Calculated properties

The reaction SiH3Cl(g) → SiH3* + Cl* (dissociative adsorption) at the two atoms of one dimer (bare Si and bare Si) on otherwise H-covered Si(001)-2×1 (2.36 nm² cell) was studied in rev-vdW-DF2//r2SCAN+rVV10 (remark: r2SCAN+rVV10 missed its lab check on barriers), where its activation barrier (from the adsorbed state) equals 0.21 eV, its transition-state energy (relative to the separated reactants) equals -0.24 eV, its reverse barrier equals 2.06 eV and its overall barrier (largest rise from any state to a later one) equals 0.21 eV. Within ωB97M-V//r2SCAN+rVV10, the reaction acetone → C3H6O(CH3)* (in which the surface's Si-C bond parts, with what it took from the surface in brackets) on methylated amorphous SiO2 (a model of SiOCH), with 2.8 Si-CH3 and 1.4 OH per nm² (1.45 nm² cell) (remark: r2SCAN+rVV10 missed its lab check on barriers; one patch of a glass that a learned potential made; the slab may have a lower form) is found to have an activation barrier (from the adsorbed state) of 3.19 eV and a transition-state energy (relative to the separated reactants) of 2.35 eV.